First-principles data

Compound & System & Functional & Remark & Thermochemical reaction threshold ΔE(0 K) [eV] \\
\hline
the gas-phase ion-pair formation e⁻ + BCpMe2 → BMe2⁺ + Cp⁻ + e⁻ & - & r²SCAN-D4//ωB97X-D3(BJ) & not checked against measurements & 7.79 \\
gas-phase dissociative ionization e⁻ + SiCpF3 → SiF3 + Cp⁺ + 2 e⁻ & - & CCSD(T)//ωB97X-D3(BJ) & not checked against measurements & 11.95 \\
the gas-phase dissociative electron attachment e⁻ + SnH3(hmds) → SnH3 + hmds⁻ & hmds: bis(trimethylsilyl)amido & ωB97M-V//ωB97X-D3(BJ) & not checked against measurements & 0.81 \\
gas-phase ion-pair formation e⁻ + Co(CO)2(NO)(NMe3) → Co(CO)2(NMe3)⁺ + NO⁻ + e⁻ & - & ωB97M-V//ωB97X-D3(BJ) & not checked against measurements; spin-contaminated & 7.19 \\